Simulation summary

Measurements on PtFe3 (Pm-3m) find a saturation moment per atom of 2.2 μB (Cu3Au (L1_2) type, ordered, extrapolated to 0 K, magnetization). We ran WC on L12-ordered PtFe₃ and found that its magnetization M is 2.04 μ_B/atom.